## CrSnO4 (space group I-4m2), (100) surface, 3.8 Å film
MACE-MPA-0 (machine-learned potential) results
surface energy: 0.56 J/m²

## Zr4ZnGaC2 (space group P-6m2), (11-20) surface, 4.9 Å film
LDA results
remark: doubtful: it includes the strain energy of another functional's geometry
surface energy: 2.16 J/m²

## Pt2PdGe4(11-20) (space group R-3m, no. 166), d_slab = 4.0 Å
PET-MAD-S 1.6 (machine-learned potential) results
surface energy: 0.93 J/m²

## SrZnBiSb(100) (space group I4/mmm, no. 139), d_slab = 9.0 Å
r2SCAN results
surface energy: 0.47 J/m²

## Pd8Al(001) (space group I4/mmm, no. 139), d_slab = 3.9 Å
MEAM (force field) results
surface energy: 1.73 J/m²

## Si3CSn2(010) (space group Cm, no. 8), d_slab = 5.8 Å
MS1 results
remark: doubtful: it includes the strain energy of another functional's geometry
surface energy: 1.12 J/m²

## CdZn3S2Se2(010) (space group Cm, no. 8), d_slab = 5.9 Å
r2SCAN results
surface energy: 0.47 J/m²

## SrPd4Si2(001) (space group P42/mnm, no. 136), d_slab = 5.6 Å
HSE06 results
remark: doubtful: it includes the strain energy of another functional's geometry
surface energy: 1.24 J/m²